First-principles data

We ran DFT-r2SCAN on Tl2CuF8 [C2/m] and found that its energy above the convex hull is 20 meV per atom, its atomization energy per atom is 3.31 eV atom⁻¹, its crystal density is 7.19 g/cc and its ΔEf with SOC is -1.913 eV atom⁻¹.